{"formula": "B-doped Σ11(113)[1-10] symmetric tilt grain boundary in bcc W", "case": "interstitial solute, N/A = 1.0 nm⁻²", "xc": "DFT (r2SCAN)", "shortest B-W contact [Å]": 2.23, "Bader charge of the B solute [e]": -1.26, "expansion normal to the boundary relative to the clean boundary [Å]": 0.02}